First-principles data

At the r²SCAN+rVV10 level, 2H-InCuO2 shows a lowest Γ-point phonon frequency excluding acoustic modes (imaginary reported as negative) of 35.99 cm⁻¹.
At the PBEsol level, B1 CaSe (+2.25% shear strain between [001] and [110]) shows a lowest Γ-point phonon frequency excluding acoustic modes (imaginary reported as negative) of 180.6 cm⁻¹, a relative permittivity εr (electronic contribution, averaged over directions) of 5.845 and a n_avg (long-wavelength limit, mean over directions) of 2.418. In the lab, unstrained CaSe (B1, Fm-3m) shows a refractive index of 2.274 (at 589 nm). In the lab, unstrained CaSe (rock-salt, Fm-3m) shows an electronic permittivity of 5.1.